Computed values

Sb (Pm-3m), r2SCAN structure by GGA-PBEsol (remark: without dispersion, so weakly bound layers or chains may lie too far apart; the lattice has imaginary phonons at 295 K in one or more functionals) -> ρ₀λ product (constant mean free path approximation) 6.89 ×10⁻¹⁶ Ω m²